| Formula | Space group | System | Theory | Remark | Result |
|---|---|---|---|---|---|
| beta-Si3N4 | P63/m | P on Si's site next to interstitial H, charge -1, spin 1/2, about C1 symmetry, nucleus: Si with 4 N at 1.72 to 1.74 Å, 2.59 Å from the atom with the most spin | PBEsol on HSE06 geometries | this charge is never the stable one | net spin on the atom (in its Voronoi cell) 0.040 electrons |
| Si (silicon) | - | substitutional gold (AuSi), charge +1, spin 1, about Cs symmetry, nucleus: Si with 4 Si at 2.35 to 2.36 Å, 5.94 Å from the atom with the most spin, mean of 2 alike | HSE06 | the ground state is unsure | net spin on the atom (in its Voronoi cell) 0.034 electrons; net s spin on the atom (in its PAW sphere) 0.002 electrons; net p spin on the atom (in its PAW sphere) 0.014 electrons; net d spin on the atom (in its PAW sphere) 0.001 electrons |
| bixbyite indium sesquioxide | #206 | nickel incorporated on the indium sublattice (NiIn), charge 0, spin 1/2, on the In site with 6 O at a mean 2.18 Å, about Ci symmetry, nucleus: Ni with 6 O at 1.96 to 2.18 Å, part of the defect and with the most spin | DD-PBE0 on HSE06 geometries | - | net spin on the atom (in its Voronoi cell) 0.995 electrons |
| 4H-silicon carbide | - | manganese incorporated on the silicon sublattice (MnSi), 4H polytype, charge -2, spin 5/2, on the hexagonal site of Si, about C3v symmetry, nucleus: Si with 4 C at 1.82 to 1.90 Å, 3.08 Å from the atom with the most spin, mean of 9 alike | r²SCAN on HSE06 geometries | - | net spin on the atom (in its Voronoi cell) 0.027 electrons |
| sapphire (aluminium oxide) | - | carbon incorporated on the aluminum sublattice (CAl), charge +3, spin 1, about C1 symmetry, nucleus: Al with 6 O at 1.83 to 1.99 Å, 1.85 Å from the atom with the most spin | r²SCAN on HSE06 geometries | - | net spin on the atom (in its Voronoi cell) -0.008 electrons |
| monoclinic hafnium dioxide | - | carbon in an interstitial position (C(i)), charge +3, spin 1/2, about C1 symmetry, nucleus: C with 3 O at 1.35 to 1.39 Å and 3 Hf at 2.62 to 2.74 Å, part of the defect and with the most spin | r²SCAN on HSE06 geometries | this charge is never the stable one | net spin on the atom (in its Voronoi cell) 0.602 electrons |
| α-quartz SiO2 | P3221 | Al on Si's site next to interstitial Cu, charge -1, spin 1/2, about C2 symmetry, nucleus: Si with 4 O at 1.65 to 1.72 Å and 1 Cu at 2.30 Å, 2.3 Å from the atom with the most spin | DD-PBE0 on HSE06 geometries | this charge is never the stable one | net spin on the atom (in its Voronoi cell) 0.251 electrons |
| zinc-blende SiGe | F-43m | P on Ge's site next to a vacancy of Si, an ordered alloy, charge 0, spin 1/2, about Cs symmetry, nucleus: Si with 4 Ge at 2.40 Å, 6.08 Å from the atom with the most spin | r²SCAN on HSE06 geometries | - | net spin on the atom (in its Voronoi cell) 0.017 electrons |